| compound | symmetry | system | functional | small-strain biaxial modulus [GPa] |
|---|---|---|---|---|
| cubic molybdenum (Mo) | Im-3m, cubic | biaxial tension, εxx = εyy, σzz = 0, z ⊥ (110) | r2SCAN meta-GGA | 444 |
| NiSi | Pnma | MnP-type structure, axes b < a < c, in biaxial tension in (010), equal strains in the plane, free along its normal | r2SCAN meta-GGA | 144 |
| MoSi2 | I4/mmm | C11b structure, in biaxial tension in (001), equal strains in the plane, free along its normal | r2SCAN meta-GGA | 501 |
| cubic germanium (Ge) | Fd-3m, cubic | biaxial tension, εxx = εyy, σzz = 0, z ⊥ (100) | r2SCAN meta-GGA | 138 |
| cubic nickel monoaluminide (NiAl) | Pm-3m, cubic | biaxial tension, εxx = εyy, σzz = 0, z ⊥ (111) | r2SCAN meta-GGA | 399 |
| monoclinic hafnium oxide (HfO2) | P21/c, monoclinic | monoclinic baddeleyite, a < b < c, β = 100°, under (100) biaxial tension with equal in-plane strains and zero out-of-plane normal stress | r2SCAN meta-GGA | 439 |
| cubic carbon (C) | Fd-3m, cubic | biaxial tension, εxx = εyy, σzz = 0, z ⊥ (110) | r2SCAN meta-GGA | 1275 |
| hexagonal gallium nitride (GaN) | P63mc, hexagonal | wurtzite, equibiaxial tensile strain in the (11-20) plane, out-of-plane stress relaxed | r2SCAN meta-GGA | 401 |
| cubic iridium (Ir) | Fm-3m, cubic | biaxial tension, εxx = εyy, σzz = 0, z ⊥ (111) | r2SCAN meta-GGA | 843 |
| SiC | P63mc | 4H polytype, in biaxial tension in (0001), equal strains in the plane, free along its normal | r2SCAN meta-GGA | 628 |
| cubic tantalum (Ta) | Im-3m, cubic | biaxial tension, εxx = εyy, σzz = 0, z ⊥ (100) | r2SCAN meta-GGA | 226 |
| cubic gallium arsenide (GaAs) | F-43m, cubic | biaxial tension, εxx = εyy, σzz = 0, z ⊥ (111) | r2SCAN meta-GGA | 170 |
| cubic aluminum (Al) | Fm-3m, cubic | biaxial tension, εxx = εyy, σzz = 0, z ⊥ (110) | r2SCAN meta-GGA | 166 |
| cubic ruthenium aluminide (RuAl) | Pm-3m, cubic | biaxial tension, εxx = εyy, σzz = 0, z ⊥ (100) | r2SCAN meta-GGA | 355 |
| Al2O3 | R-3c | corundum-type structure, in biaxial tension in (0001), equal strains in the plane, free along its normal | r2SCAN meta-GGA | 612 |